At the DFT (PBE) level, a nanosheet of rhombohedral HfNI (R-3m) (1L) (remark: doubtful: it includes the strain energy of another functional's geometry) shows a ΔEf of -1.55 eV per atom.
At the DFT (PBEsol) level, rhombohedral Ta2WN3 (R32) shows a density of 15.56 g/cm^3, a nearest-neighbor distance averaged over all atoms of 2.203 angstrom, an a-axis lattice constant of 5.032 angstrom, a length of lattice vector c of 8.579 angstrom, a mean W–neighbor distance (6 nearest neighbors) of 2.205 angstrom and a mean Ta–neighbor distance (6 nearest neighbors) of 2.204 angstrom.
At the hybrid DFT (HSE06) level, an orthorhombic TiO2(010) slab (Pnma) (film thickness 5.7 Å) shows a theoretical Eg^dir of 4.991 eV. As measured, bulk TiO2 (anatase, I41/amd) has a smallest direct gap of 3.5 eV.
At the DFT (PBE) level, orthorhombic CoAgSi2 (Pmc2_1) shows a DOS within ~0.4 eV of EF of 0.382 states/eV per atom.
According to MACE-MPA-0 (machine-learned potential), orthorhombic ordered HfSn0.5Ge0.5O4 (Immm) has a VRH shear modulus G of 93.56 GPa, an aggregate Young's modulus Y (VRH) of 240.1 GPa, a highest Γ-point phonon frequency of the simulation cell of 751.1 cm-1, a ΔH_mix relative to HfGeO4 (Cmmm) and HfSnO4 (Cmmm) of 7.023 meV atom⁻¹, an isotropic Poisson ratio (VRH) of 0.283 and an aggregate compressional wave velocity VP of 6.283 km/s.
According to PET-OMat-S (machine-learned potential), a monoclinic TlAlPAs(010) slab (Pm) (film thickness 14.6 Å) has a specific surface energy of 0.41 J/m^2.
According to PBEsol+D3(BJ), AlInGa4Se3S3 (Cm) has a theoretical electronic band gap of 1.06 eV.
At the DFT (r2SCAN) level, the (11-20) surface of θ-TaN (P-6m2) (5.9 Å film) shows a workfunction of 4.54 eV. In experiments on TaN (phase not stated), the work function is 4.3 eV (film, approximate, gate metal).
At the DFT (PBEsol) level, trigonal PtNi2CuAl6 (P3m1) shows a lowest optical-branch frequency at the BZ center (negative for an imaginary mode) of 87.30 cm-1.
At the HSE03 level, a rhombohedral ordered NaCl0.5Br0.5(11-20) slab (R-3m) (film thickness 10.4 Å) shows a VBM depth below vacuum of 6.76 eV.
At the WC level, a trigonal GeSiCSn(11-20) slab (P3m1) (film thickness 7.4 Å) (remark: doubtful: it includes the strain energy of another functional's geometry) shows a specific surface energy of 0.89 J/m^2.
At the DFT-LDA level, a monoclinic BiS2(001) slab (C2/m) (film thickness 4.4 Å) shows a VBM depth below vacuum of 5.55 eV.